silicon-I, Ge-Cr pair (Ge(Si)–Cr(i)), charge +1, spin 5/2, about C2v symmetry, nucleus: Cr with 9 Si at 2.47 to 2.76 Å and 1 Ge at 2.78 Å, part of the defect and with the most spin by HSE06 -> spin density integrated over the atom's Voronoi cell 3.982 electrons, l = 0 projected spin population in the atom's PAW sphere 0.033 electrons, integrated p spin density inside the atomic PAW sphere 0.038 electrons, d-projected spin magnetization within the atom's PAW sphere 3.732 electrons